Relaxed structures from a DFT study of an O vacancy near the interface of Al2O3 on Si(001)

They can include metastable forms and reference structures, such as a clean host or a free molecule. Learned potentials proposed many of the starting structures, and made any amorphous part.

A periodic cell (Al54H4O92Si104), relaxed in HSE06:
254
Lattice="10.8885 0 0 0 10.8885 0 0.0498 0.3116 31.9149" pbc="T T T"
O 1.401 4.22 0.101
O 4.012 7.094 0.137
Si 5.093 5.932 0.547
Si 5.998 10.422 0.511
Si 8.365 2.58 0.559
Si 0.207 5.292 0.557
Si 10.698 0.469 0.679
Si 2.529 3.181 0.727
Si 3.015 8.256 0.723
Si 7.726 8.764 0.674
Si 6.858 1.337 1.848
Si 1.365 6.96 1.824
Si 9.538 4.167 1.903
Si 6.784 6.98 1.867
Si 9.495 9.712 1.886
Si 1.409 1.555 2.001
Si 4.095 4.338 1.985
Si 4.29 9.68 2.006
Si 5.505 2.838 3.158
Si 8.182 5.594 3.184
Si 0.021 8.321 3.183
Si 2.829 0.155 3.252
Si 10.874 2.864 3.349
Si 2.699 5.659 3.318
Si 8.201 0.141 3.353
Si 5.521 8.277 3.387
Si 4.146 1.541 4.608
Si 6.839 4.215 4.559
Si 9.545 6.963 4.571
Si 1.406 9.673 4.565
Si 9.549 1.503 4.701
Si 1.373 4.253 4.655
Si 4.091 6.959 4.685
Si 6.872 9.648 4.711
Si 0.061 0.127 5.973
Si 5.482 0.163 5.995
Si 2.761 2.878 5.974
Si 8.178 2.893 5.993
Si 0.01 5.62 5.98
Si 5.479 5.562 5.958
Si 2.736 8.337 5.992
Si 8.234 8.288 6.02
Si 1.405 1.501 7.337
Si 4.123 4.228 7.333
Si 9.551 4.248 7.345
Si 6.837 6.923 7.34
Si 4.106 9.686 7.347
Si 9.598 9.669 7.348
Si 6.839 1.521 7.364
Si 1.387 6.968 7.351
Si 2.749 0.142 8.713
Si 8.229 0.147 8.694
Si 0.026 2.864 8.687
Si 5.468 2.885 8.705
Si 2.769 5.593 8.685
Si 8.2 5.591 8.717
Si 0.047 8.327 8.718
Si 5.477 8.307 8.688
Si 4.114 1.51 10.041
Si 1.398 4.229 10.032
Si 6.862 9.665 10.038
Si 9.567 1.506 10.088
Si 6.843 4.228 10.07
Si 4.13 6.94 10.068
Si 9.56 6.981 10.055
Si 1.391 9.676 10.096
Si 5.519 0.175 11.363
Si 2.737 2.847 11.388
Si 8.173 2.855 11.439
Si 0.041 5.612 11.368
Si 5.53 5.611 11.44
Si 2.757 8.292 11.421
Si 8.205 8.319 11.438
Si 0.025 0.14 11.475
Si 4.158 4.175 12.691
Si 9.538 4.287 12.705
Si 4.182 9.683 12.67
Si 1.399 1.517 12.812
Si 6.827 1.48 12.834
Si 1.378 6.929 12.78
Si 9.517 9.68 12.849
Si 6.899 6.962 12.853
Si 2.818 5.515 14.005
Si 10.836 2.937 14.058
Si 5.523 8.416 14.1
Si 2.855 10.989 14.055
Si 5.447 2.86 14.161
Si 8.273 5.567 14.222
Si 10.874 8.273 14.161
Si 8.146 0.143 14.271
Si 4.148 6.963 15.26
Si 1.437 4.187 15.359
Si 1.44 9.667 15.357
Si 9.493 1.651 15.519
Si 6.831 4.189 15.528
Si 4.097 1.47 15.551
Si 9.594 6.939 15.678
Si 6.763 9.679 15.71
Si 0.466 0.603 16.396
Si 2.156 2.28 16.563
Si 5.692 5.895 16.639
Si 2.67 8.13 16.612
Si 0.515 5.804 16.75
Si 7.947 2.719 17.039
Si 7.967 8.095 17.019
Si 5.588 0.427 17.085
O 1.564 7.017 17.147
O 6.847 6.904 17.276
O 6.956 1.377 17.502
H 0.161 0.305 17.824
H 4.917 5.341 17.765
O 3.582 8.704 17.8
O 2.191 2.347 18.227
O 0.436 5.038 18.197
O 8.506 8.742 18.39
O 8.275 3.33 18.473
O 5.19 0.371 18.724
Al 1.061 3.624 19.235
Al 1.606 0.849 19.282
O 1.483 10.029 19.291
Al 7.012 0.879 19.399
Al 3.724 8.257 19.456
O 8.77 0.589 19.584
O 2.494 4.666 19.597
O 5.421 7.598 19.619
O 0.333 2.051 19.654
Al 1.154 6.038 19.746
O 5.401 4.691 19.836
O 7.911 5.598 19.859
Al 8.633 9.619 19.925
Al 6.252 6.139 20.047
O 2.239 7.468 20.004
Al 7.624 3.763 20.143
O 10.685 7.191 20.089
O 6.577 2.281 20.318
Al 0.847 8.77 20.349
O 6.9 10.156 20.314
Al 4.439 0.203 20.41
O 2.887 1.038 20.515
Al 9.815 1.598 20.585
Al 3.89 4.416 20.585
O 0.266 4.667 20.56
Al 9.114 6.618 20.695
O 4.282 9.397 20.692
O 10.155 9.594 20.8
Al 6.021 8.705 20.968
O 8.072 8.093 21.086
O 9.062 3.116 21.151
O 4.139 3.02 21.627
O 6.119 6.591 21.795
O 5.221 0.723 21.924
O 10.615 0.896 21.975
O 3.401 5.463 22.026
Al 2.823 1.904 22.058
Al 5.85 2.492 22.073
O 6.934 4.042 22.056
Al 10.443 4.434 22.134
O 1.367 9.194 22.118
O 9.091 5.683 22.226
O 1.533 3.112 22.35
Al 10.62 10.015 22.503
O 6.224 9.13 22.732
Al 4.668 6.418 22.753
O 7.362 1.664 22.915
Al 8.21 8.433 22.89
Al 6.669 10.926 22.899
Al 8.327 3.112 22.96
Al 2.171 4.621 23.016
O 0.719 5.589 23.054
Al 7.227 5.562 23.105
O 4.002 7.919 23.238
O 10.003 8.306 23.2
O 8.368 10.217 23.214
O 2.117 0.935 23.359
Al 0.41 1.774 23.405
O 10.082 3.134 23.416
Al 2.441 8.697 23.376
O 5.268 2.717 23.973
O 5.499 5.527 23.983
Al 10.904 6.974 23.951
O 7.659 7.141 23.962
Al 4.999 9.157 24.244
O 10.728 10.912 24.238
O 7.986 4.343 24.3
O 2.97 4.127 24.489
O 5.747 10.815 24.49
O 1.484 7.806 24.572
O 3.235 9.746 24.608
Al 4.74 4.189 24.738
Al 9.109 10.521 24.818
Al 2.209 0.312 25.052
Al 5.069 1.401 25.089
O 10.268 6.142 25.361
O 3.41 1.496 25.642
Al 8.87 5.07 25.601
O 5.703 8.282 25.631
Al 7.401 7.693 25.654
O 8.544 9.073 25.661
Al 2.172 3.029 25.823
O 8.517 0.624 26.168
Al 1.978 8.368 26.221
O 7.734 6.113 26.448
O 1.468 10.157 26.405
O 4.588 4.404 26.501
O 5.848 2.01 26.564
O 1.86 4.902 26.681
O 9.858 4.237 26.825
O 3.472 7.436 26.757
Al 0.267 5.737 26.94
Al 3.443 5.699 27.063
Al 7.337 1.385 27.186
O 0.768 7.507 27.192
Al 8.234 9.784 27.33
Al 5.201 8.129 27.414
O 7.261 8.307 27.631
O 2.851 2.891 27.688
Al 4.759 2.912 27.697
Al 0.44 10.889 27.706
O 9.953 9.75 27.89
Al 9.666 2.986 28.005
O 7.951 2.666 28.17
Al 7.62 6.61 28.176
O 7.067 10.896 28.221
O 10.591 1.516 28.344
O 5.678 6.58 28.286
O 4.705 9.445 28.37
Al 10.622 8.168 28.478
O 9.413 6.935 28.574
Al 1.916 4.235 28.708
O 0.487 5.253 28.703
O 4.47 1.372 28.81
O 3.346 5.297 28.839
Al 2.739 1.58 28.923
O 1.82 10.981 28.903
O 5.628 3.805 28.98
Al 5.469 10.763 29.134
O 7.969 5.241 29.294
Al 5.018 5.424 29.43
Al 7.309 3.653 29.546
Al 9.809 5.432 29.639
O 9.886 3.521 29.689
O 1.651 2.753 29.791
O 0.548 8.664 29.856
Al 10.883 2.11 30.154
Al 1.42 9.992 30.359
O 5.722 10.892 30.855
O 0.443 0.493 31.038
O 5.528 5.589 31.049
O 7.535 3.18 31.172
O 10.278 6.02 31.197
H 8.191 8.689 31.209
H 3.347 2.844 31.546
O 2.605 9.609 31.502
O 9.784 2.001 31.896

A periodic cell (Al108H8O185Si208, charge +2), relaxed in HSE06:
509
Lattice="10.8885 10.8885 0 -10.8885 10.8885 0 0.0498 0.3116 31.9149" pbc="T T T"
O -6.849 7.093 0.125
O 4.043 7.107 0.101
O 1.447 15.111 0.057
Si -2.513 2.573 0.549
Si 0.211 5.35 0.524
Si -5.781 5.915 0.533
Si 5.149 5.976 0.542
Si -4.864 10.382 0.548
Si 6.037 10.443 0.498
Si 0.241 16.162 0.543
Si 2.577 3.239 0.64
Si -2.523 13.461 0.555
Si -0.203 0.424 0.692
Si 3.053 8.272 0.698
Si -3.131 8.749 0.684
Si 7.755 8.783 0.668
Si -0.2 11.334 0.688
Si 2.559 14.062 0.714
Si -7.836 8.242 0.753
Si -4.081 6.958 1.849
Si 1.4 6.982 1.804
Si -4.015 12.215 1.846
Si 1.382 17.838 1.816
Si 1.432 1.586 1.916
Si -1.285 4.138 1.876
Si 6.821 7.005 1.87
Si -1.39 9.71 1.91
Si 9.5 9.704 1.927
Si 6.882 12.235 1.854
Si -1.33 15.049 1.885
Si 4.107 4.384 1.955
Si -6.564 9.654 2.038
Si 4.319 9.692 1.985
Si 1.422 12.436 1.973
Si 4.106 15.226 1.982
Si -5.381 13.732 3.134
Si -2.661 5.586 3.158
Si 0.04 8.322 3.185
Si 2.848 11.048 3.236
Si -8.036 11.067 3.216
Si 5.521 13.733 3.159
Si -2.679 16.485 3.176
Si 0.047 19.199 3.191
Si 0.033 2.853 3.336
Si 2.711 5.672 3.312
Si 0.003 13.745 3.335
Si 2.711 16.542 3.319
Si -5.331 8.247 3.401
Si 5.541 8.293 3.381
Si -2.68 11.033 3.37
Si 8.211 11.039 3.371
Si -4.014 4.215 4.541
Si -9.461 9.693 4.542
Si -4.041 15.112 4.536
Si 1.395 4.257 4.649
Si -1.322 6.958 4.563
Si 1.432 9.677 4.556
Si -6.731 12.439 4.594
Si 4.16 12.432 4.601
Si 1.383 15.137 4.649
Si -1.326 17.85 4.573
Si -1.309 1.506 4.696
Si -6.78 6.951 4.686
Si 4.109 6.975 4.676
Si -4 9.64 4.718
Si 6.881 9.657 4.72
Si -1.323 12.396 4.699
Si 5.494 5.569 5.948
Si -2.684 2.9 5.988
Si 2.78 2.883 5.972
Si -5.381 5.558 5.952
Si 0.029 5.621 5.978
Si -2.631 8.285 6.02
Si 2.753 8.346 5.992
Si -8.132 8.351 5.979
Si -10.805 11.017 5.971
Si 0.08 11.017 5.968
Si -5.397 11.054 5.986
Si 5.491 11.061 5.999
Si -2.702 13.79 5.981
Si 2.775 13.768 5.969
Si 0.026 16.507 5.98
Si -2.639 19.18 6.018
Si 1.421 1.507 7.333
Si 4.139 4.237 7.326
Si -1.321 4.255 7.345
Si -4.033 6.925 7.335
Si 6.85 6.93 7.334
Si 1.403 6.973 7.344
Si -6.77 9.696 7.343
Si -1.27 9.67 7.342
Si 4.119 9.695 7.348
Si 9.614 9.674 7.343
Si 1.421 12.392 7.332
Si -1.33 15.143 7.34
Si 4.143 15.117 7.323
Si 1.403 17.868 7.337
Si -4.04 12.416 7.351
Si 6.857 12.417 7.356
Si 0.041 2.869 8.689
Si -2.673 5.597 8.719
Si 2.783 5.599 8.683
Si -5.397 8.313 8.682
Si 0.062 8.331 8.717
Si 5.489 8.315 8.687
Si -8.127 11.038 8.713
Si -2.647 11.04 8.683
Si 2.761 11.038 8.715
Si 8.243 11.042 8.691
Si -5.407 13.779 8.699
Si 0.038 13.757 8.681
Si 5.484 13.778 8.702
Si -2.677 16.488 8.715
Si 2.788 16.49 8.673
Si 0.061 19.221 8.715
Si 1.409 4.239 10.029
Si -4.013 9.673 10.03
Si 6.874 9.674 10.035
Si -6.764 12.409 10.038
Si 4.129 12.406 10.038
Si 1.411 15.127 10.019
Si -1.312 1.515 10.086
Si -4.035 4.234 10.066
Si -6.746 6.949 10.06
Si -1.316 6.988 10.053
Si 4.14 6.95 10.063
Si -9.488 9.685 10.093
Si 1.403 9.684 10.092
Si -1.311 12.4 10.077
Si -4.036 15.125 10.062
Si -1.319 17.879 10.05
Si -2.708 2.865 11.441
Si 2.748 2.858 11.389
Si -5.348 5.618 11.437
Si 0.049 5.619 11.37
Si -8.12 8.301 11.417
Si -2.671 8.329 11.438
Si 2.766 8.301 11.419
Si 8.214 8.329 11.439
Si -5.359 11.07 11.356
Si 5.529 11.071 11.364
Si 2.75 13.745 11.383
Si -2.704 13.752 11.429
Si -5.349 16.508 11.434
Si 0.053 16.509 11.36
Si 0.032 0.147 11.475
Si 0.035 11.036 11.469
Si -1.348 4.301 12.705
Si -6.699 9.695 12.665
Si 4.189 9.692 12.666
Si -6.723 15.08 12.687
Si 4.165 15.074 12.688
Si -1.341 15.185 12.691
Si 1.402 1.53 12.809
Si 1.382 6.943 12.779
Si -3.982 6.972 12.847
Si -1.359 9.692 12.845
Si 9.522 9.692 12.848
Si -4.053 12.381 12.822
Si 1.408 12.413 12.805
Si 6.835 12.379 12.836
Si 1.384 17.831 12.776
Si -3.985 17.859 12.848
Si 2.826 5.532 14.003
Si -8.028 11.002 14.05
Si -0.043 13.84 14.047
Si 2.826 16.416 14.002
Si -0.055 2.949 14.06
Si -5.358 8.427 14.097
Si 5.522 8.424 14.1
Si 2.859 10.992 14.055
Si -2.61 5.584 14.227
Si -0.011 8.285 14.167
Si -5.431 13.765 14.152
Si 5.451 13.76 14.166
Si -2.604 16.463 14.21
Si -0.013 19.171 14.16
Si -2.731 11.048 14.262
Si 8.151 11.039 14.279
Si 1.44 4.206 15.348
Si -6.736 6.977 15.255
Si 4.148 6.976 15.265
Si -9.447 9.68 15.349
Si 1.448 9.669 15.364
Si 1.445 15.086 15.352
Si -1.398 1.663 15.527
Si -6.79 12.385 15.535
Si 4.095 12.367 15.547
Si -1.384 12.554 15.506
Si -4.045 15.094 15.514
Si 6.831 15.1 15.527
Si -1.296 6.959 15.69
Si -4.111 9.695 15.696
Si 6.763 9.68 15.71
Si -1.293 17.829 15.673
Si 0.475 0.619 16.393
Si 0.469 11.498 16.391
Si 2.156 2.308 16.551
Si -5.2 5.915 16.644
Si 5.686 5.892 16.634
Si 2.673 8.134 16.634
Si 2.156 13.181 16.555
Si 2.67 19.033 16.602
Si 0.514 5.813 16.749
Si 0.524 16.702 16.747
Si -2.929 8.119 17.041
Si -5.285 11.338 17.043
Si -2.923 13.629 17.025
Si 7.933 13.623 17.038
Si -2.932 18.969 17.017
Si 5.579 11.315 17.082
O 1.567 17.92 17.142
O 1.567 7.018 17.183
O -4.059 6.935 17.291
O -4.055 17.782 17.308
O -3.916 12.285 17.484
O 6.933 12.286 17.493
H 4.89 5.318 17.733
H 0.19 0.335 17.831
O -7.32 8.728 17.798
O 3.58 8.719 17.823
H 0.159 11.214 17.822
H 4.915 16.252 17.775
O 2.161 2.384 18.218
O 0.418 5.044 18.196
O 2.18 13.251 18.223
O 0.461 15.942 18.202
O 8.502 8.727 18.387
O -2.426 8.756 18.438
O -2.647 3.339 18.483
O -2.604 14.22 18.474
O -5.686 11.28 18.683
O 5.203 11.251 18.737
Al 1.093 3.651 19.24
Al 1.058 14.516 19.237
O 1.457 10.05 19.305
O -9.417 10.059 19.329
Al -9.285 11.769 19.278
Al 1.613 11.752 19.27
Al -3.869 11.798 19.363
Al 6.998 11.769 19.378
Al -7.197 8.278 19.45
Al 3.724 8.285 19.482
O 8.761 11.474 19.512
O 2.519 4.726 19.556
O -2.121 11.489 19.602
O 2.498 15.54 19.635
O 0.342 2.083 19.708
Al 1.153 6.085 19.693
O -5.506 7.613 19.654
O 5.425 7.624 19.655
O 0.341 12.942 19.68
O -3.003 5.642 19.837
O -5.428 15.622 19.797
Al 1.152 16.927 19.752
Al 8.632 9.613 19.903
O 5.445 15.55 19.863
O -2.937 16.49 19.886
O 2.225 7.506 20.015
Al -2.285 9.663 19.96
Al -4.587 17.071 20.047
O 2.227 18.364 20.011
Al -3.337 3.795 20.128
Al -4.661 6.162 20.056
O -0.227 7.226 20.057
Al -3.255 14.666 20.128
O -0.198 18.086 20.108
O -4.047 10.23 20.349
O 6.925 10.169 20.334
Al -6.445 11.114 20.338
O -4.313 13.178 20.308
O 6.568 13.156 20.33
Al 0.833 8.793 20.361
Al 4.459 11.117 20.443
Al 0.829 19.666 20.351
Al -1.141 1.629 20.507
Al 3.929 4.503 20.532
O 2.9 11.94 20.505
O -7.965 11.994 20.458
O 0.311 4.711 20.563
Al -1.823 6.705 20.634
Al -1.057 12.477 20.616
Al 3.913 15.272 20.593
O 0.239 15.562 20.555
O -6.648 9.439 20.667
O 4.291 9.42 20.727
Al -1.744 17.497 20.736
O -0.759 9.611 20.844
O -0.76 20.472 20.812
Al 6.031 8.74 20.983
Al -4.919 8.761 20.97
O -1.846 3.159 21.119
O -2.872 8.157 21.102
O -2.815 18.967 21.096
O -1.831 13.992 21.176
O -6.66 14.033 21.595
O 4.129 13.884 21.666
O -4.765 6.576 21.813
O 6.143 6.589 21.819
O -0.422 0.873 21.952
O 3.429 5.554 21.985
O 5.273 11.593 21.961
O -5.862 11.706 21.956
O -0.282 11.808 22.032
Al -7.805 12.768 22.049
Al -5.023 13.418 22.021
O 3.43 16.346 22.016
Al -0.485 4.607 22.087
O 1.372 9.209 22.132
Al 2.753 12.794 22.051
Al 5.87 13.361 22.092
O -3.949 14.936 22.063
O 6.943 14.927 22.073
Al -0.43 15.258 22.142
O 1.327 20.072 22.123
O 1.72 3.143 22.191
O -1.833 5.78 22.181
O -1.782 16.559 22.278
O 1.483 14.014 22.354
Al -0.232 10.04 22.529
Al -0.319 20.867 22.526
O -4.839 9.182 22.731
Al 4.68 6.481 22.768
O 6.293 9.137 22.761
Al 4.682 17.29 22.775
Al 0.539 1.964 22.887
Al -2.505 3.112 22.92
Al 2.189 4.69 22.922
Al -2.675 8.445 22.902
Al 8.191 8.432 22.893
Al 6.74 10.93 22.934
O 7.437 12.546 22.898
O -3.623 12.558 22.919
O 0.726 5.656 23.026
Al -4.372 10.95 22.976
Al -2.583 13.976 22.971
Al 2.184 15.506 22.973
Al -3.643 5.57 23.094
Al -3.651 16.451 23.097
O 0.725 16.451 23.053
O -0.905 8.338 23.226
O -0.909 19.149 23.215
O -0.664 3.21 23.304
O -6.951 7.859 23.287
O 4.02 7.982 23.287
O -2.704 10.199 23.311
O 8.461 10.199 23.315
O 2.117 11.785 23.333
O -8.855 11.9 23.264
Al 2.462 8.801 23.416
Al 2.363 19.485 23.363
O -0.848 14.015 23.469
Al 0.376 12.64 23.555
Al -0.033 17.794 23.941
Al 0.035 7.025 23.976
O -3.26 7.164 23.958
O -5.762 13.571 24.037
O 5.358 13.593 23.987
O 5.527 16.409 24.014
O -5.394 16.456 24.01
O -3.232 18.033 23.991
Al -5.991 9.141 24.244
O -0.259 10.869 24.239
O -2.784 4.357 24.263
Al 4.998 9.203 24.302
O -2.968 15.203 24.318
O 0.011 21.636 24.329
O 2.93 4.198 24.428
O 3.009 14.976 24.414
O -5.39 10.845 24.513
O 5.825 10.812 24.532
O 1.467 7.901 24.584
O -7.818 9.713 24.596
O 3.266 9.845 24.649
O 1.422 18.632 24.585
Al 4.763 15.049 24.711
Al -6.17 15.112 24.698
Al -1.854 10.485 24.842
Al 9.199 10.486 24.932
Al -9.001 11.06 24.893
Al 2.206 11.347 25.088
Al -6.161 12.277 25.133
Al 5.14 12.289 25.108
O 1.071 12.917 25.321
O -0.562 6.131 25.377
O -0.647 16.979 25.372
O -7.933 12.486 25.537
Al -1.959 5.077 25.612
Al -3.528 7.685 25.65
O -5.229 8.291 25.621
Al -2.03 15.899 25.585
Al 7.347 7.659 25.652
O 5.676 8.282 25.707
O -2.356 9.036 25.725
O 3.501 12.466 25.693
O 8.444 9.097 25.842
Al 2.349 14.028 25.858
Al 2.665 3.457 26.098
O 8.714 11.711 26.079
Al 1.866 8.423 26.25
O -2.477 11.487 26.177
Al 1.96 19.229 26.205
O -3.14 6.097 26.434
O 1.419 10.219 26.402
O -3.164 16.971 26.448
O -9.511 10.127 26.474
O -6.528 15.124 26.49
O 4.487 15.178 26.484
O 1.859 15.75 26.549
O -5.289 12.741 26.634
O 5.923 12.855 26.595
O 1.928 5.024 26.652
O 3.453 18.286 26.743
O -0.948 4.213 26.843
O 3.312 7.523 26.818
O -1.062 15.063 26.822
Al 0.278 16.543 26.923
Al 0.338 5.726 26.995
Al 7.448 12.217 27.134
Al 3.401 16.55 27.07
O 0.67 7.536 27.225
Al -3.705 12.213 27.162
O 0.806 18.312 27.195
Al 3.435 5.802 27.369
Al -5.726 8.105 27.411
Al 5.008 8.084 27.419
Al -2.718 9.753 27.373
O -3.718 8.275 27.636
Al 8.189 9.55 27.572
Al 0.384 10.841 27.723
O -8.045 13.642 27.746
O 2.753 13.729 27.741
Al 4.738 13.695 27.679
Al 0.409 21.665 27.836
O 7.195 8.119 27.889
Al -6.216 13.67 27.866
Al -1.2 2.963 28.024
O -1 9.735 27.964
Al -1.301 13.787 27.967
O 5.119 6.396 28.094
O -3.038 13.519 28.116
O -0.961 20.515 28.05
O -5.267 6.506 28.24
Al -3.336 6.578 28.161
O 7.103 10.833 28.171
O -3.896 10.861 28.25
O 7.985 13.485 28.204
Al -3.045 17.407 28.151
O -0.281 1.47 28.344
O -0.314 12.371 28.317
O -6.246 9.402 28.387
O 4.712 9.412 28.426
Al -0.345 8.146 28.543
O -1.338 17.687 28.54
Al -0.153 18.944 28.529
O -1.595 6.961 28.654
O 0.525 16.005 28.679
O 0.465 5.353 28.824
O 4.431 12.195 28.78
O 3.314 16.126 28.843
O 1.767 10.905 28.915
Al 1.931 15.011 28.864
O -9.092 10.94 28.981
O -6.483 12.212 29.005
Al 2.699 12.378 28.951
Al -8.229 12.465 29.024
O 5.584 14.622 28.963
O -5.307 14.676 29.014
Al 5.486 10.742 29.133
O -2.972 5.171 29.243
O 3.182 5.184 29.153
Al -5.478 10.696 29.197
O -2.923 16.084 29.28
Al 4.994 16.254 29.42
Al 4.917 5.368 29.516
Al -3.612 14.501 29.54
Al 7.262 14.473 29.527
Al -1.189 5.45 29.645
Al -1.029 16.19 29.642
O -0.953 3.512 29.697
O -1.058 14.328 29.656
Al 1.672 4.492 29.77
O 0.517 8.574 29.918
O 1.626 13.528 29.88
O 0.685 19.429 29.886
O 1.58 2.674 29.978
Al -0.089 2.007 30.192
Al -0.061 12.918 30.162
Al -9.444 9.928 30.421
Al 1.375 9.928 30.38
O 5.79 10.934 30.831
O -5.149 10.799 30.893
O -10.533 11.256 31.045
O 0.379 11.304 31.037
O 5.519 16.447 31.028
O -5.266 16.543 31.033
O -0.685 6.017 31.207
H -2.662 8.703 31.212
H 8.239 8.709 31.207
O -3.361 14.051 31.165
O 7.552 14.056 31.156
O -0.578 16.85 31.163
O 2.627 9.61 31.469
H 3.401 13.746 31.535
H -7.43 13.852 31.471
O -8.25 9.64 31.57
O 1.554 4.665 31.674
O -1.116 1.954 31.872
O -1.106 12.872 31.881
